Computed values

* amorphous InGaZnO4 (cooled at 270 K/ps), Zn atom (bonded to 4 O at 1.87 to 2.03 Å), defect-free, quenched sample 1: r2SCAN with semicore states (remark: such values missed their lab check; a learned potential made the glass) ⁶⁷Zn NQCC (C_Q) 22.4 MHz